r²SCAN gives the alpha-titanium carbosilicide (10$\bar{1}$2) surface a surface energy of 2.39 J/m2.
PBEsol+DMFT at 600 K with a fixed double counting, paramagnetic predicts that Cr1 Ge1 Nb1 (No. 189) (double counting: fixed, bands: pbesol, kelvin: 600) has a paramagnet's gap by DMFT of 0.0 eV, a mass enhancement by DMFT of 1.40, an electronic heat capacity coefficient γ by DMFT, per formula unit of 5.0 mJ/(mol K²), a paramagnet's largest lasting local moment along one axis by DMFT of 0.40 μB and a largest instantaneous local moment along one axis by DMFT of 2.04 μB.
r2SCAN+U predicts that Cu2 La1 O4 (No. 15) (remark: the magnetic order is undecided) has a net magnetic moment of 0.14 μB/atom.
r2SCAN+rVV10 gives rocksalt caesium iodide a formation energy of -1.76 eV/atom. When CsI (B2, Pm-3m) is measured, the formation enthalpy is -336.7 kJ/mol (298 K).